r²SCAN with semicore states predicts that an O atom (bonded to 3 In and 1 Zn at 1.91 to 2.52 Å) in amorphous InGaZnO4 of low density (5.53 g/cm³) (defect-free, quenched sample 6) (remark: such values missed their lab check; a learned potential made the glass) has a ¹⁷O quadrupolar coupling constant C_Q of 3.83 MHz.
HSE06 ΔSCF on r²SCAN geometries gives the V_Al–V_O center in alpha-Al2O3 [R-3c] (charge -1, atom: Al with 6 O at 1.83 to 1.98 Å, 2.4 Å from the defect) (remark: such values missed their lab check, which had only other elements) an Al 2p XPS chemical shift relative to the defect-free host of -1.13 eV.
PBE0-D3(BJ)/SMD//B3LYP-D4 gives the aqueous cleavage of the Si-N bond of Si(NH2)(OH)2-N(SiH3)2 (a cluster model of silicon nitride) by OH⁻ (3 further explicit waters, etchant at 1 mol/L, associative path) (remark: this method missed its lab check; ωB97M-V's Si-N barriers are far below those from measured etch rates) an overall free-energy barrier ΔG‡ (25 °C, largest climb from the reactants or any earlier minimum) of 52.9 kJ/mol and a log10(k_Eyring/s⁻¹) per bond at 25 °C with 1 mol/L etchant of 3.5.
B2GP-PLYP-D3(BJ)//ωB97X-D3(BJ) gives the gas-phase dissociative ionization e⁻ + GaMe(CF3) → Ga(CF3)⁺ + CH3 + 2 e⁻ (remark: not checked against measurements) a 0 K thermochemical limit for the reaction of 9.78 eV.
RPBE//rev-vdW-DF2 predicts that the surface reaction RuCl4(ads) + Zn(ads) → RuCl3(ads) + ZnCl(ads) on Ru(0001) (remark: the saddle is only one stage's, and another may be higher; a lower path, on which other bonds change too, may exist; DFT didn't follow the whole path) has an activation energy relative to the separately adsorbed reactants of 0.36 eV.
r2SCAN predicts that the antipolar Pbca phase of HfO2 (in-plane lattice fixed to the polar phase's (001) plane at +2% biaxial strain, most stable orientation of this phase) (remark: not checked against measurements) has a shortest edge length of the pseudo-cubic unit cell of 4.931 Å, a pseudocubic lattice parameter bpc, with apc ≤ bpc ≤ cpc of 5.130 Å and a longest pseudocubic lattice parameter of 5.352 Å.
transition-state theory on optB88-vdW//r²SCAN+rVV10 gives the reaction [C8H11O2Si]* + Ru(tmm)(CO)3 → [C8H11O2Si]Ru(tmm)(CO)2* + CO (Ru(tmm)(CO)3 = tricarbonyl(trimethylenemethane)ruthenium) at a full inhibitor layer of trimethoxy(phenyl)silane (bound by SiPh(OMe)3 + H* → SiC8H11O2* + CH4O; 2.1 per nm²) on amorphous SiO2 with 4.1 OH per nm² (1.45 nm² cell, gas at 10 Pa) (remark: not checked against measurements; an unconfirmed saddle; one patch of a glass that a learned potential made; the slab has a lower form; with estimated vibrations) an activation energy for reaction out of the adsorbed state from the Arrhenius equation at 250 °C of 1.67 eV, a log10 of the rate constant from the adsorbed state in s⁻¹ at 250 °C of -4.2, a base-10 logarithm of the reverse rate coefficient in s⁻¹ at 250 °C of 10.5 and a log10 of the fraction of impinging molecules that react at 250 °C of -14.7.
HSE06 gives Ni_Mo in 3R-MoS2 (remark: less sure for a partly filled d or f shell; this method missed its lab check) a (−/0) thermodynamic transition level above the valence band edge of 0.32 eV, a (−/0) thermodynamic transition level below the conduction band edge of 1.01 eV, a (2−/−) thermodynamic transition level above the valence band edge of 1.03 eV and a (2−/−) thermodynamic transition level below the conduction band edge of 0.31 eV.
r²SCAN+rVV10 predicts that one In atom on a perfect GaSe monolayer without a substrate (in its adsorbed configuration) has an atoms-in-molecules (AIM) charge on In of 0.53 e, a Hirshfeld magnetic moment of In of 0.23 Bohr magnetons, a net spin moment of 1 Bohr magnetons and a d_min(In–Se) of 3.05 Å.
r2SCAN predicts that an O atom (bonded to 2 In and 1 Ga; 3.51 Å from the defect) at an O vacancy (charge +2; the missing O was bonded to 1 In and 2 Ga; nearest metals Ga at 1.8 Å, Ga at 2.2 Å, In at 2.7 Å, Ga at 3.5 Å and Ga at 3.5 Å) in indium gallium oxide (amorphous, 1 In per 2 Ga) (remark: not checked against measurements; a learned potential made the glass; includes a lasting rearrangement of the glass; without the cell's charged background, about 0.2 eV higher per unit of positive charge; with the core hole its sign may differ) has an O 1s binding energy shift without final-state effects, relative to the O average in the defect-free film of -0.43 eV and an O 1s BE shift (initial state only, same atom, defective minus pristine) of 0.68 eV.
LDA predicts that La/Ta co-substituted Pca2₁ HfO2 (La on 12.5% of cation sites, Ta on 12.5% of cation sites) (zero external stress, random alloy modelled by one Hf24La4Ta4O64 SQS) (remark: not checked against measurements) has an ε∞ (mean) of 5.30.
scalar-relativistic r²SCAN gives an isolated neutral K–Os atom pair (spin treatment: unrestricted, state: lowest found) a total spin squared ⟨S²⟩ at an interatomic distance of 0.7 Å of 0.75, a total spin squared ⟨S²⟩ at an interatomic distance of 0.8 Å of 0.75, a total spin squared ⟨S²⟩ at an interatomic distance of 0.9 Å of 0.76, a total spin squared ⟨S²⟩ at an interatomic distance of 1 Å of 0.75, a total spin squared ⟨S²⟩ at an interatomic distance of 1.1 Å of 0.76 and a total spin squared ⟨S²⟩ at an interatomic distance of 1.2 Å of 0.76.
r2SCAN gives the bcc Mo(110) / Rh2Si-terminated MnP-type RhSi(101) junction (listed bottom to top, common cell with 8:2 surface unit cells, peak strain 2.7%, successive crystals' close-packed directions rotated 4°) (remark: an idealized interface) a net charge per unit area of the bottom Mo from Bader analysis of 3.1 e/nm² and a net Bader charge per area σ_Bader of the upper RhSi of -3.1 e/nm².
HSE06 predicts that the N_O defect in a-In-Ga-Zn-O with a cation ratio of In:Ga:Zn = 1:2:1 (O site, pre-defect nearest-neighbor distances 1.95 Å (Ga), 1.98 Å (Ga), 2.03 Å (Zn), 2.16 Å (In)) (remark: a learned potential made the glass; not checked against measurements, and a related check on crystals missed; the RPA puts such levels lower in energy; one site in one model) has a (−/+) thermodynamic transition level below the conduction band edge of 0.98 eV.
r2SCAN predicts that an O atom (bonded to 1 In, 1 Ga and 2 Zn; 2.92 Å from the defect) at interstitial H (charge -1; as H on metal; nearest metals Zn at 1.7 Å, In at 1.8 Å, Ga at 2.8 Å, In at 3.2 Å and Zn at 3.2 Å) in amorphous multicomponent oxide with In, Ga and Zn cations in a mole ratio of 1:3:2 (remark: not checked against measurements; a learned potential made the glass; the structure isn't a minimum in HSE06; usually not the lowest form at this charge; without the cell's charged background, about 0.2 eV higher per unit of positive charge; with the core hole its sign may differ) has an O 1s binding energy shift without final-state effects, relative to the O average in the defect-free film of 0.70 eV and an O 1s BE shift (initial state only, same atom, defective minus pristine) of 0.11 eV.
RPBE//rev-vdW-DF2 predicts that the reaction Al(N(CH3)2)Br* → Al(N(CH3)2)* + Br* on Al/Sc-terminated Al3Sc(111) has a forward activation barrier from the adsorbed reactant of 0.20 eV.
RPBE//rev-vdW-DF2 predicts that the splitting of N2H4* into 2 NH2* on the rhodium (111) facet bearing an acetylacetonate (acac) adlayer of 1.3 ligands per nm² (1.57 nm² cell, acac: acetylacetonate) (remark: the clean surface's cell may differ in width) has a difference in gas-referenced transition-state energy between the covered and clean surfaces (covered − clean) of -0.03 eV.
transition-state theory on optB88-vdW//r²SCAN+rVV10 predicts that the reaction HfCp2Me2 → Hf(C5H5)2Me* + Me* (HfCp2Me2 = bis(cyclopentadienyl)dimethylhafnium) at a full inhibitor layer of pyridine (bound by pyridine → C5H4N* + ½ H2; 4.7 per nm²), less one molecule per cell, on bare (110) face of tungsten (at a gas pressure of 10 Pa, in a 1.48 nm² simulation cell) (remark: not checked against measurements; an unconfirmed saddle; with estimated vibrations) has a log10 of the rate constant from the adsorbed state in s⁻¹ at 250 °C of -10.8.
r²SCAN+rVV10 + SOC gives substitutional OH on the S site in freestanding single-layer 1T-PtS2 (remark: such values missed their lab check) a (0/+) thermodynamic transition level above the valence band edge of 1.02 eV, a (0/+) thermodynamic transition level below the conduction band edge of 1.00 eV, a CTL (+1/0) w.r.t. vacuum of -5.58 eV, a (−/0) thermodynamic transition level above the valence band edge of 1.83 eV, a (−/0) thermodynamic transition level below the conduction band edge of 0.18 eV and a CTL (0/-1) w.r.t. vacuum of -4.77 eV.
r²SCAN+rVV10 gives Hf0.5Zr0.5O2 (polar orthorhombic Pca2₁) doped with Mn on 9.38% of the cation sublattice and charge-balanced by vacancies on 4.69% of O sites (zero external stress, random alloy modelled by one Zr15Hf14Mn3O61 SQS) an effective number of nearest neighbors of O of 3.4 and an average length of bonds to O of 2.131 Å.
harmonic transition-state theory on r²SCAN+rVV10//rev-vdW-DF2 gives the reaction NH* + O* → OH* + N* on Si-terminated tetragonal WSi2(112) (remark: the same calculation in rev-vdW-DF2 missed its lab check on barriers; the surface itself rearranges) a log₁₀(k1/s⁻¹), forward step, per site with θ = 1 for each adsorbed reactant, T = 200 °C of 5.6, a log₁₀(k1/s⁻¹), forward step, per site with θ = 1 for each adsorbed reactant, T = 300 °C of 6.9 and a log₁₀(k1/s⁻¹), forward step, per site with θ = 1 for each adsorbed reactant, T = 400 °C of 7.9.
ωB97M-V/SMD//B3LYP-D4 gives the first transition structure for scission of the Si-N bond of Si(NH2)3-N(CH3)2, a molecular model of SiCN, by the F⁻ ion in water (3 further explicit waters, etchant at 1 mol/L, associative path; at this point: Si-F forms) a Si-N Wiberg bond order (bond to the leaving group) of 0.66, an IAO charge on the central Si atom of 1.70 e, an IAO charge on the leaving N of -0.67 e and a Wiberg bond order of the Si–F bond being formed of 0.16.
ωB97M-V without VV10//ωB97X-D3(BJ) predicts that gaseous VO2(OH) (name: hydroxodioxovanadium) has a dipole moment of 3.18 D.
r²SCAN+rVV10 predicts that a substrate-free Hf0.5Zr0.5O2 film with a thickness of 5 cation layers, cut parallel to the (111) plane of the polar Pca21 crystal (P ∥ c, alt. Hf/Zr planes, F⁻ ads. on (+) face, O swapped for F on (−) face, 1 each per 45 Å²) (remark: not checked against measurements; the k-mesh can miss a band edge) has an ionisation energy of the positively polarised face of 7.43 eV, an IE of the P⁻ face of 6.93 eV, an E_vac − E_CBM at the positive polar face of 3.12 eV, an electron affinity χ of the negatively poled surface of 2.63 eV and a calculated E_gap (counting any surface states) of 4.30 eV.